At the MACE-MPA-0 (machine-learned potential) level, tetragonal Sr₂TiZrO₆ in P4/mcc shows a highest Γ-point phonon frequency of the simulation cell of 826.8 cm⁻¹. According to PET-OMAD-S (machine-learned potential), monoclinic ordered In₀.₇₅Al₀.₂₅N in Pm has a cell volume per atom of 14.1 Å^3/atom. According to DFT-r2SCAN, a two-dimensional (2D) nanosheet of ordered Sn₀.₂₅Ge₀.₇₅O (remark: doubtful: the cell and its end members may not have kept one structure) has a mixing energy relative to isostructural SnO and GeO sheets of -0.338 meV per atom. At the r2SCAN+rVV10 level, a neutral tantalum vacancy (VTa) (next to 4 Nb and 4 Ta) in cubic ordered Ta₀.₇₅Nb₀.₂₅ in Fm3̄m (32-atom simulation cell) shows a mean density of states in a window of roughly ±0.4 eV centred on EF of 1.120 states/eV per atom. At the RPBE level, monoclinic Al₆SbAs₄P in Cm shows a cell volume per atom of 24.9 Å^3/atom. According to DFT-PBE, a neutral nickel vacancy (VNi) in NiTi martensite (-1.5% biaxial strain in the (010) plane, 24-atom supercell) has an average outward breathing displacement of the defect's nearest neighbours of -0.019 Å and a maximum host-atom displacement of 0.104 Å. At the DFT-PBE level, the (11-20) surface of ZrMoN2 in P-6m2 (9.0 Å film) shows a mean NN distance of 2.117 Å, a height difference between the highest and lowest nuclei in the film of 7.675 Å and a separation of the closest pair of atoms of 2.032 Å. According to DFT-r2SCAN, a two-dimensional (2D) nanosheet of rhombohedral titanium(IV) telluride in R3m (4 layers thick) (remark: doubtful) has a mean density of states in a window of roughly ±0.2 eV centred on EF of 0.272 states/eV per atom. At the PET-OMat-S (machine-learned potential) level, a two-dimensional (2D) nanosheet of orthorhombic thallium monoiodide in Cmcm (1L) (remark: doubtful: it includes the strain energy of another functional's geometry) shows an enthalpy of formation of -0.75 eV/atom. According to PET-OMat-S (machine-learned potential), hexagonal LuLa(112̄0) in P6̄m2 (7.1 Å thick layer) has a γ_surf of 0.77 J m-2. According to DFT-PBE, MoN in P63/mmc (remark: doubtful: it includes the strain energy of another functional's geometry) has an enthalpy of formation of -0.60 eV/atom. As measured, MoN (phase not stated) has a formation enthalpy of -17 kcal/mol. According to DFT-r2SCAN, a neutral In vacancy in Mg3ZnIn2 in P-62m (36-atom cell, from the pure elements) has a defect formation enthalpy ΔHf of 0.60 eV. According to DFT-r2SCAN, trigonal Pb₃C₂Ge(112̄0) in P3m1 (6.0 Å thick layer) (remark: doubtful: it includes the strain energy of another functional's geometry) has a γ_surf of -0.16 J m-2. According to HSE03, neutral selenium on the sulfur site (SeS) in trigonal ordered WS₀.₅Se₁.₅ in P3m1 (24-atom simulation cell) has a calculated widest band gap in the vicinity of the Fermi level of 1.171 eV and a calculated occupied-unoccupied gap of 1.171 eV. According to DFT-PBE, a substitutional zirconium impurity at the hafnium site (ZrHf) in cubic BaHfAl₄ in F4̄3m (1 out of 4) has a length of lattice vector a of 7.991 Å, a mean distance between the dopant and its 16 nearest neighbours of 3.351 Å and a relative change in volume per atom of 0.186 %. At the DFT-PBEsol level, monoclinic SrPbZrNbO₆ in P2/m shows an enthalpy of formation of -2.71 eV/atom. According to DFT-PBEsol, rutile ruthenia(100) (8.9 Å thick layer) has a γ_surf of 1.63 J m-2. According to vdW-DF-C09, chalcopyrite silver selenogallate(110) (6.3 Å thick layer) has a γ_surf of 0.46 J m-2. According to PET-OMAD-S (machine-learned potential), rhombohedral In₂Ga₃PAs₄(112̄0) in R3m (6.1 Å thick layer) has a γ_surf of 0.63 J m-2. According to DFT (LDA), the (100) surface of CdZn2S2Se in I-4m2 (5.9 Å film) has an electron affinity χ of 4.08 eV. According to DFT-PBE, the (100) surface of NaZnSb in P4/nmm (8.9 Å film) has an electron affinity χ of 3.30 eV. According to DFT-PBEsol, orthorhombic Sc₃Ta₃Al₂N₂ in Amm2 has a mean density of states in a window of roughly ±0.4 eV centred on EF of 0.561 states/eV per atom. At the DFT-PBE level, CaInAl2As in P3m1 shows a cell volume per atom of 24.6 Å^3/atom. According to DFT-PBEsol, a two-dimensional (2D) nanosheet of hafnium(IV) sulfide has an electron affinity χ of 5.21 eV.